{"compound": "Mo(110) surface with a 1/2 ML (2×1) oxygen overlayer in threefold sites", "system": "surface Mo atom (bonded to 2 O and 10 Mo, and to N of the adsorbate; 1.0 Å below the adsorbate-free surface's top heavy atom) beside intact adsorbed Hf(NEtMe)4, surface coverage 0.55 nm⁻²", "method": "RPBE ΔSCF on r²SCAN+rVV10 geometries", "remark": "its lab check passed, but had no case like this; at best metastable, as a reacted form is lower", "Mo 3d5/2 binding energy (referenced to the Fermi level, calibrated to one measured line) [eV]": 228.28, "Mo 3d5/2 core-level shift with respect to the substrate line [eV]": 0.39}